Calculated properties

Q: What does rev-vdW-DF2 give for a nanosheet of Pt2SSe3 (space group Pm) (2 layers thick) (remark: doubtful)?
A: The electron affinity is 4.71 eV.

Q: What does HSE06@PBE give for a nanosheet of 2H-tungsten telluride (4 layers thick)?
A: The electron affinity is 3.40 eV.